Computed values

Q: What does r2SCAN+rVV10 give for a substrate-free ZrO₂ film 6 cation layers thick, cut parallel to the (1̄11) plane of the monoclinic P21/c crystal (bare slab, 2 Gd_Zr + 1 V_O per 44 Å² cell, Gd in the 2nd cation layer) (remark: this method missed its lab check)?
A: The segregation energy relative to the film center (negative if favorable) is -0.311 eV per Gd.

Q: What does one-shot HSE06 on r2SCAN+rVV10 orbitals and geometries give for an unsupported 6-cation-layer (100) slab cleaved from ferroelectric o-Hf₀.₅Zr₀.₅O₂ (Pca21) (polar axis c, Hf and Zr in alternate planes, 1×2 cell, bare, doped with 2 Gd for Hf and 1 O vacancy per 51 Å² cell, dopants in the outermost cation layer at the face with the lower vacuum level before doping) (remark: the same calculation in r2SCAN+rVV10 missed its lab check; the doped film is only metastable; the doped film is only metastable with the dopants in the middle)?
A: The segregation energy relative to the film center (negative if favorable) is -0.486 eV per Gd.

Q: What does r2SCAN on r2SCAN+rVV10 geometries give for an unsupported 6-cation-layer (100) slab cleaved from ferroelectric o-HfO₂ (Pca21) (polar axis ∥ c, uncapped, 1×2 cell, Hf-site Gd doping in the first subsurface cation plane, 2 Gd and 1 O vacancy per 51 Å²) (remark: the same calculation in r2SCAN+rVV10 missed its lab check; the doped film is only metastable with the dopants in the middle)?
A: The segregation energy relative to the film center (negative if favorable) is -0.189 eV per Gd.